First-principles data

When a surface Hf atom (bonded to 6 O, and to Cl of the adsorbate; 1.1 Å below the adsorbate-free surface's top heavy atom) beside intact adsorbed BCl3 on hydroxylated monoclinic HfO2(001), with 7.6 bridging OH per nm² (coverage 0.95 per nm²) is calculated with HSE06 ΔSCF on r2SCAN+rVV10 geometries (remark: its lab check passed, but had no case like this; less sure for a transition metal in a compound), the core-level Hf 4f7/2 binding-energy shift (relative to the substrate's own line) is 0.47 eV.